First-principles data

We ran r²SCAN on orthorhombic AgYSrSe2S (Cmcm, No. 63) and found that its elastic stiffness constant C11 is 108 GPa, its elastic stiffness constant C12 is 32.3 GPa, its elastic stiffness constant C13 is 31.2 GPa, its elastic stiffness constant C22 is 84.7 GPa, its elastic stiffness constant C23 is 32.3 GPa and its elastic stiffness constant C33 is 98.3 GPa. When Zn9GaAl2 (P4/mmm) is calculated with r²SCAN, the CIELAB lightness L* is 91, the color coordinate a* is 8, the CIELAB b* is 0.00 and the C* (CIELAB color) is 8. We ran r2SCAN+rVV10 on cubic LuKRb2Cl6 (Fm-3m, No. 225) and found that its formation energy is -2.45 eV per atom. We ran r2SCAN+rVV10 shifted to the HSE06 gap on trigonal AlGaSeS (P3m1, No. 156) and found that its calculated offset of the absorption onset above the band gap is 0.89 eV, its direct absorption edge (α = 10 μm⁻¹) is 3.43 eV, its absorption coefficient at 589 nm from direct transitions is 0.00 per μm and its photovoltaic efficiency limit of a 0.5 μm film from direct optical transitions is 4.6 %.